OFR2 predicts that orthorhombic HfNb<sub>2</sub>IrO<sub>8</sub> in Cmmm has a mean density of states in a window of roughly ±0.4 eV centred on E<sub>F</sub> of 0.139 states/eV per atom. DFT (r2SCAN) gives Ag<sub>Pd</sub><sup>0</sup> in rhombohedral La<sub>3</sub>Pd<sub>2</sub>Ag in R-3c (24-atom cell) a mean density of states in a window of roughly ±0.4 eV centred on E<sub>F</sub> of 0.891 states/eV per atom. DFT (PBEsol) predicts that La3Al2 in P4/mbm has a mean density of states in a window of roughly ±0.4 eV centred on E<sub>F</sub> of 1.314 states/eV per atom. hybrid DFT (HSE06) gives monoclinic La<sub>2</sub>NiCuSi<sub>4</sub> in C2 a mean density of states in a window of roughly ±0.4 eV centred on E<sub>F</sub> of 0.236 states/eV per atom. DFT (r2SCAN) predicts that tetragonal TiMo<sub>2</sub>Pt in P4<sub>2</sub>/mmc has a mean density of states in a window of roughly ±0.4 eV centred on E<sub>F</sub> of 1.079 states/eV per atom. r2SCAN+rVV10 gives a neutral As-on-Pd antisite (12-fold site) in ZrPd5As in P4/mmm (28-atom cell) a mean density of states in a window of roughly ±0.4 eV centred on E<sub>F</sub> of 0.425 states/eV per atom. DFT (PBEsol) gives P<sub>Cu</sub> (4-fold site) in paramelaconite (Cu<sub>4</sub>O<sub>3</sub>) (1 in 16) a mean density of states in a window of roughly ±0.4 eV centred on E<sub>F</sub> of 0.418 states/eV per atom, a degree of spin polarisation around E<sub>F</sub> of -2.15 %, a total spin magnetic moment of the cell of 0.243 Bohr magnetons and a largest local spin magnetic moment μ<sub>spin</sub> of 0.326 Bohr magnetons. r2SCAN-L gives trigonal NbMo<sub>3</sub>Al<sub>2</sub>C<sub>2</sub> in P3m1 a mean density of states in a window of roughly ±0.4 eV centred on E<sub>F</sub> of 0.523 states/eV per atom. DFT (LDA) gives Ti2WMoSe8 in Imm2 a mean density of states in a window of roughly ±0.4 eV centred on E<sub>F</sub> of 0.325 states/eV per atom. HSEsol predicts that trigonal Au<sub>2</sub>Ag<sub>7</sub>InSn<sub>2</sub> in P3m1 has a mean density of states in a window of roughly ±0.4 eV centred on E<sub>F</sub> of 0.267 states/eV per atom. r2SCAN+rVV10 predicts that orthorhombic Sc<sub>3</sub>Rh in Pnma has a mean density of states in a window of roughly ±0.4 eV centred on E<sub>F</sub> of 0.897 states/eV per atom. DFT (PBEsol) gives a neutral Sn vacancy (next to 2 Ge and 2 Sn) in Sn2Ge5 in P-1 (28-atom cell) a mean density of states in a window of roughly ±0.4 eV centred on E<sub>F</sub> of 0.268 states/eV per atom. DFT (PBEsol) gives CuZnF5 in C2/c (remark: not the ground state; doubtful: the moment doesn't fit the electron count, so bands are partly filled on this k-mesh) a mean density of states in a window of roughly ±0.4 eV centred on E<sub>F</sub> of 0.295 states/eV per atom, a degree of spin polarisation around E<sub>F</sub> of 22.84 % and a largest local spin magnetic moment μ<sub>spin</sub> of 0.828 Bohr magnetons. GAM predicts that MgAu14Al in P4/mmm has a mean density of states in a window of roughly ±0.4 eV centred on E<sub>F</sub> of 0.317 states/eV per atom. r2SCAN+rVV10+SOC predicts that Zr2V3Mn in R-3m has a mean density of states in a window of roughly ±0.4 eV centred on E<sub>F</sub> of 1.020 states/eV per atom. hybrid DFT (HSE06) gives Na<sub>Zr</sub> in AlB2-type ZrB<sub>2</sub> (12.5% Na) a mean density of states in a window of roughly ±0.4 eV centred on E<sub>F</sub> of 0.115 states/eV per atom.